Simulation summary

We ran MS-B86bl on ordered Ba2.5Sr0.5LaSn4 in I4/mmm (remark: doubtful: it includes the strain energy of another functional's geometry) and found that its heat of formation is -0.64 eV atom⁻¹.

We ran HSEsol on Co2FeSi in Fm-3m and found that its bulk modulus is 239 GPa.

When CePt2Zn3 in P6/mmm is calculated with MACE-MPA-0 (machine-learned potential), the lowest Γ-point phonon frequency excluding acoustic modes (imaginary reported as negative) is 71.37 cm⁻¹.

We ran PET-OMat-S+D3(BJ) (machine-learned potential) on Li2TeCl6 in P-31c and found that its Voigt–Reuss–Hill shear modulus is 13.67 GPa, its E_Hill is 34.09 GPa, its highest zone-center phonon frequency of the computed cell is 358.3 cm⁻¹, its total energy with respect to the P-31m configuration with 67% unlike-atom pairs is -0.778 meV/atom and its ν (Hill average) is 0.247.